First-principles data

Calculations on Sr2Al3 [Fdd2] with r²SCAN yield a λ of 0.779 and an electron mean free path (EMFP) at 300 K of 2.154 nm.

With r²SCAN, we obtain for cubic Hf4BN3 [Pm-3m, No. 221] a λ of 0.593 and an electron mean free path (EMFP) at 300 K of 6.553 nm.

Calculations on Mg2ScZn [F-43m] with r²SCAN yield a λ of 0.265 and an electron mean free path (EMFP) at 300 K of 10.47 nm.

Calculations on C15b Laves phase MgSnCu4 with r²SCAN yield a λ of 0.145 and an electron mean free path (EMFP) at 300 K of 25.17 nm.